DFT results

Crystal  Symmetry  System  Theory  Remark  Result
CdSrAsI  R-3m  (0001) in-plane biaxial strain of -2%  PET-OMat-S+D3(BJ) (machine-learned potential)  -  atomic volume 31.1 Å3/atom
InAuBaGe₂  I-4m2  -  DFT (PBEsol)  without LO-TO splitting  highest Γ-point phonon frequency 207 cm⁻¹